Calculated properties

We ran r²SCAN+rVV10 on KAuBrCl2 (C2/m) and found that its E_above_hull is 17 meV per atom, its cohesive energy is 2.89 eV per atom, its mass density is 4.47 g cm⁻³ and its formation energy E_f calculated with spin–orbit coupling (SOC) is -1.119 eV per atom.
When the cesium vanadium chloride Cs3V2Cl9 (P6_3/mmc) is calculated with r²SCAN+U+rVV10, the E_above_hull is 0.0 meV per atom and the mass density is 3.43 g cm⁻³.